Formula; Case; Functional; Remark; Lowest temperature of the ALD window (scanned from 50 to 400 °C) [°C]
Rh grown on Rh(111) by thermal MeCpRh(CHD)/O2/NH3 ALD; doses: 10 Pa for 2 s then 100 Pa for 10 s then 100 Pa for 10 s, with 5 s purges, chd: 1,3-cyclohexadiene; a mean-field microkinetic model on optB88-vdW//rev-vdW-DF2 (worse than guessing on published processes); "this model missed its lab check; depends on steps whose barriers are unknown; the model has no sink for the precursor's carbon, so any that stays limits growth"; 200